formula  symmetry  case  functional  remark  result
B-Ta$_2$O$_5$  C2/c  Zn$_\text{Ta}$, chemical potentials referenced to the elemental phases  rev-vdW-DF2 with HSE06 band edges  not checked against measurements  formation energy with Fermi level in mid gap 7.43 eV; most stable charge with Fermi level in mid gap -3 e
vitreous SiO$_2$  -  one NO molecule, lowest-energy interstitial site of one cell, centre 3.14 Å from the nearest pristine host atom, shortest contact with the host N···O 2.99 Å, static configuration  r2SCAN+rVV10  a learned potential made the glass; the search can miss sites where the gas takes an electron or reacts  harmonic wavenumber of the guest with the glass held still (highest mode) 1980 cm-1; harmonic wavenumber of the guest with the glass held still (2nd highest mode) 110 cm-1; harmonic wavenumber of the guest with the glass held still (3rd highest mode) 90 cm-1; harmonic wavenumber of the guest with the glass held still (4th highest mode) 60 cm-1; harmonic wavenumber of the guest with the glass held still (5th highest mode) 50 cm-1; harmonic wavenumber of the guest with the glass held still (6th highest mode) 30 cm-1
single Cu adatom at a B-type step on Cu(111) with Ni in every other edge site  -  -  transition-state theory on RPBE with r2SCAN+rVV10's prefactor  the same calculation in r2SCAN+rVV10 missed its lab check on barriers; the added element's arrangement is assumed  rate per path of descending the step by a hop (25 °C) 900000 s⁻¹; rate per path of descending the step by a hop (100 °C) 1.7e+07 s⁻¹; rate per path of descending the step by a hop (250 °C) 4.9e+08 s⁻¹; rate per path of descending the step by a hop (400 °C) 3.1e+09 s⁻¹
4H-SiC  P63mc  B on Si's site next to interstitial H, 4H polytype, charge -1, spin 1/2, on the hexagonal site of Si, about C3v symmetry, nucleus: C with 1 H at 1.09 Å and 3 Si at 1.85 Å, 2.8 Å from the atom with the most spin  r2SCAN on HSE06 geometries  -  net spin on the atom (in its Voronoi cell) 0.028 electrons
gas-phase dissociation (SiMe2O)3 → C6H17O3Si3 (SMILES [CH2][Si]1(C)O[Si](C)(C)O[Si](C)(C)O1) + H  -  parent molecule: hexamethylcyclotrisiloxane  B2GP-PLYP-D3(BJ)//ωB97X-D3(BJ)  not checked against measurements  bond dissociation energy at 0 K 4.25 eV
the reaction Mo(PhEt)2(g) + 2 chd(g) → Mo(s) + 2 cyclo[C(CHCH2)CHCHCHCHCH](g) + 2 cyclo[CH2CH2CH2CH2CHCH](g)  -  PhEt: ethylbenzene, chd: 1,3-cyclohexadiene  CCSD(T) with measured sublimation enthalpies  -  reaction enthalpy at 298 K -1.29 eV
gaseous SbMe2(SMe)  -  name: (methanethiolato)dimethylantimony  ωB97X-D3(BJ)  -  Sb-C distance (center to ligand) 2.136 Å; Sb-S distance 2.397 Å; C-Sb-C angle 94 degrees; smallest C-Sb-S angle 94 degrees; largest C-Sb-S angle 97 degrees
gas-phase DEA reaction RuHCl2 + e⁻ → RuCl2 + H⁻  -  -  PBE0-D3(BJ)//ωB97X-D3(BJ)  not checked against measurements  thermochemical threshold energy at 0 K 1.66 eV